Calculated properties

Compound  Symmetry  Case  Method  Remark  Result
triclinic Zn2HgS3  No. 1  -  DFT (LDA)  doubtful  direction-averaged hole mass m_h (harmonic mean) 0.769 mₑ
Mg3Sc4Cu  P4/mmm  (110) surface, 6.9 Å film  DFT-r2SCAN  -  DOS within ~0.2 eV of E_F 1.238 states/eV per atom
tetragonal Na2CdTiO4  No. 82  (100) surface plane, slab thickness = 12.7 Å  DFT-HSE06  -  surface energy γ 0.9 J m⁻²
tetragonal NbRu5Al4  No. 123  (110) surface plane, slab thickness = 8.6 Å  DFT-HSE06  -  E_vac − E_F 4.7 eV
monoclinic In2B2PAs3  No. 8  (010) surface plane, slab thickness = 5.6 Å  DFT-r2SCAN  -  ionization potential (IP) 5.2 eV
orthorhombic SrI2  No. 61  (010) surface plane, slab thickness = 15.2 Å  DFT-r2SCAN  -  ionization potential (IP) 6.8 eV
monoclinic Ga2AlAsSb2  No. 6  substitutional In on the Ga site (site 1 of 4), 1 out of 8  PET-OMAD-S (machine-learned potential)  -  ΔE_sub 0.4 eV
monoclinic Rb2TeBrCl3I2  No. 8  -  DFT-HSE06  doubtful  average electron effective mass 0.72 mₑ
orthorhombic ZrIrGa2  No. 63  neutral B in an interstitial position, 32-atom supercell  DFT-r2SCAN  -  maximum atomic displacement in the host lattice 0.457 Å
TiGe2  -  thin (0001)-oriented layer, thickness of about 11 Å, with substitution of the outermost Ti by V  DFT-HSE06  doubtful  E_vac − E_F 4.3 eV
MgAlGaO4  Cm  -  r2SCAN+D3(BJ)-ATM  -  direction-averaged optical dielectric constant 3.254; polarization-averaged long-wavelength refractive index 1.804
monoclinic RhAsP  No. 14  -  PET-OMAD-S (machine-learned potential)  -  min. optical phonon freq. at Γ (imag. as negative) 111.2 cm-1